ordered Sc3Si0.5Ge0.5C in #225 ((001)-plane biaxial strain: +1.6%) was studied in DFT-LDA (remark: without LO-TO splitting), where its highest phonon wavenumber at q = 0 (without LO–TO splitting) equals 615 cm-1.
Within r2SCAN+rVV10, V2S3Te in P3m1 (remark: without LO-TO splitting) is found to have a highest phonon wavenumber at q = 0 (without LO–TO splitting) of 373 cm-1.
La2Ir3Ge in #166 was studied in DFT (PBEsol) (remark: without LO-TO splitting), where its highest phonon wavenumber at q = 0 (without LO–TO splitting) equals 229 cm-1.
Within r2SCAN+rVV10, PtPbS2Se in C2/m (on the lattice of PtGeS2Se) (remark: doubtful: a control may not isolate what it is meant to, or may not be quite as described; without LO-TO splitting) is found to have a highest phonon wavenumber at q = 0 (without LO–TO splitting) of 382 cm-1.